DFT results

PBEsol predicts that RhCoPt2(11-20) in #166 (5.4 Å thick layer) has a mean density of states in a window of roughly ±0.2 eV centred on EF of 1.658 states/eV per atom, a spin polarization near the Fermi level of -15.99 % and a maximum spin magnetic moment on a single atom of 2.061 μB.

PBEsol predicts that Y3BiTe2(100) in #12 (12.3 Å thick layer) has a vacuum work function of 3.4 eV.

HSE06 predicts that AgPbSeF(101) in #129 (11.2 Å thick layer) has a surface energy γ of 0.4 J/m^2.

HSE06 predicts that InAl2AsSb2 in Imm2 has a formation energy per atom of -0.3 eV atom⁻¹.

PET-OMat-S (machine-learned potential) gives Zr2Pd4ZnAl in #164 a single-crystal elastic constant C44 of 35.58 GPa, a Poisson's ratio νH in the Hill approximation of 0.354, a polycrystalline longitudinal sound velocity of 4.881 km s⁻¹, a polycrystalline transverse sound velocity of 2.323 km s⁻¹ and a θD from elastic constants of 300.5 K.

LDA gives gamma-magnesium orthogermanate a me* of 0.33 m_0.

PBEsol predicts that Cs2Rb2TeSSe4 in #8 has a formation energy per atom of -0.8 eV atom⁻¹.

PET-OMAD-S (machine-learned potential) predicts that the (100) surface of HfCuSi2 in P4/nmm (5.5 Å film) has a surface energy γ of 2.1 J/m^2.